First-principles data

Sc4Ga3BN8 [Pm]
functional: HSE06 hybrid DFT
theoretical E<sub>g</sub>: 2.83 eV

Sn<sub>7</sub>Si<sub>5</sub> [P3m1], external pressure of 0.5 GPa
functional: DFT (PBEsol)
theoretical E<sub>g</sub>: 0.00 eV

TaSiC<sub>2</sub> [P-4m2], using the VSiC<sub>2</sub> cell parameters
functional: r2SCAN meta-GGA
theoretical E<sub>g</sub>: 0.00 eV

AlTaO<sub>4</sub> [I-4m2], using the ScTaO<sub>4</sub> cell parameters
functional: HSE06 hybrid DFT
theoretical E<sub>g</sub>: 3.86 eV

CsKMgSe2 [P-4m2]
functional: HSE06@PBE
theoretical E<sub>g</sub>: 2.48 eV

WAl<sub>2</sub> [Cmmm]
functional: LAK
theoretical E<sub>g</sub>: 0.00 eV

Lu2ScInN4 [I-4m2], -1.5% biaxial strain in the (110) plane
functional: DFT (PBEsol)
theoretical E<sub>g</sub>: 0.43 eV

Li2PdO2 [Immm], -0.75% uniaxial strain along [010]
functional: GW (G0W0@PBEsol)
theoretical E<sub>g</sub>: 2.95 eV